| Crystal | System | Method | Remark | Mo 3d5/2 binding energy (referenced to the Fermi level, calibrated to one measured line) [eV] | Mo 3d5/2 relative binding energy (substrate line set to zero) [eV] |
|---|---|---|---|---|---|
| half-monolayer (2×1) phase of O in triply coordinated sites on Mo(110) | surface Mo atom (bonded to 2 O and 10 Mo, and to S of the adsorbate; 1.1 Å below the adsorbate-free surface's top heavy atom) beside reacted BuSH (split into C4H9S (on Mo) and H (on Mo)), coverage 0.89 per nm² | RPBE ΔSCF on r²SCAN+rVV10 geometries | its lab check passed, but had no case like this; other products may be lower | 228.28 | 0.39 |